Computed values

With optB88-vdW//r2SCAN+rVV10, we obtain for the reaction HfCl4 → HfCl4 (which only trades Cl with the surface, and is left with no bond to it) on Cu(100) carrying one Cl per two surface atoms in fourfold hollows, c(2×2) ordered (1.01 nm² cell) (remark: not checked against measurements; a product has no bond to the surface, and might desorb) a ΔE_rxn (separated reactants → adsorbed products) of -0.53 eV. Calculations on the reaction O-H* + Ru(acac)3 → O-Ru(acac)2* + Hacac (Ru(acac)3 = tris(acetylacetonato)ruthenium) at a full inhibitor layer of bis(dimethylamino)dimethylsilane (bound by SiMe2(NMe2)2 + H* → SiC4H12N* + C2H7N; 2.1 per nm²), less one molecule per cell, on amorphous SiO₂ with 4.1×10¹⁴ OH/cm² (1.45 nm² cell, gas at 10 Pa) with transition-state theory on optB88-vdW//r2SCAN+rVV10 (remark: not checked against measurements; one patch of a glass that a learned potential made; the reference layer relaxed to a lower form; the slab has a lower form; with estimated vibrations) yield a log10[k_des(product) (s⁻¹)] at 250 °C of 7.5 and a decadic logarithm of the reaction probability per incident molecule at 250 °C of -5.9.